Calculated properties

MACE-MPA-0 (machine-learned potential) gives Sn₅S₂Se₂Te (space group R3m) (+1.6% biaxial strain in the (10-10) plane) an elastic strain energy of 2.387 meV atom⁻¹ and a half-trace of the in-plane stress tensor (compression negative) of 0.784 GPa.
MACE-MPA-0 (machine-learned potential) gives LaPtAlGe (space group Cmcm) (+2% uniaxial strain along [010], other dimensions held) an elastic strain energy of 3.823 meV atom⁻¹ and an applied uniaxial stress (σ > 0 for tension) of 2.769 GPa.